DFT results

1. LiVBr3 [R-3c]: DFT (PBE) heat of formation -1.0 eV per atom
2. TlFe2Te2 [Cmmm]: DFT (r2SCAN) heat of formation -0.1 eV per atom
3. Zr5Bi3 [C2/c]: DFT (PBE) heat of formation -0.3 eV per atom
4. K4Hf3Sn2S10 [P-1]: r2SCAN+rVV10 heat of formation -1.5 eV per atom
5. B2O3 [C2/c]: r2SCAN+rVV10 heat of formation -2.5 eV per atom [experiment: B2O3 (phase not stated): formation enthalpy = -1273.5 kJ/mol (298.15 K)]
6. Li2SiH4Cl2 [P3]: r2SCAN+rVV10 heat of formation -0.9 eV per atom
7. EuCuIn4 [Cmcm]: DFT (r2SCAN) heat of formation -0.4 eV per atom
8. Sr3TeO6 [P21/c]: DFT (PBE) heat of formation -2.3 eV per atom